Within r2SCAN with spin-orbit coupling, BiVO8Se2 (P21/c) (geometry: r2SCAN) is found to have a calculated bandgap energy of 2.5 eV.
β-HfB2O5 was studied in vdW-DF-cx, where its calculated smallest direct gap equals 4.56 eV.